DFT results

HSE06 on r2SCAN geometries predicts that a Zn atom (bonded to 4 O; 3.94 Å from the defect) at interstitial H (charge -1; as a hydroxyl; nearest metals Ga at 2.4 Å, Zn at 2.6 Å, In at 2.6 Å, Ga at 3.0 Å and Ga at 3.1 Å) in amorphous InGaZnO4 of low density (4.75 g/cm³) (remark: such values missed their lab check; a learned potential made the glass; metals trap two of the electrons, and in HSE06 such forms are almost never as stable as charge +1; includes a lasting rearrangement of the glass) has a QCC C_Q for Zn-67 of 23.5 MHz.